TiNiF₈ (C2/c) / r²SCAN+rVV10 / bulk modulus B: 35 GPa
BaO (P6₃/mmc) / r2SCAN / ΔEf: -2.75 eV/atom; vs experiment: BaO (Fm-3m): formation enthalpy -133 kcal/mol, or -2.884 eV/atom (291 K)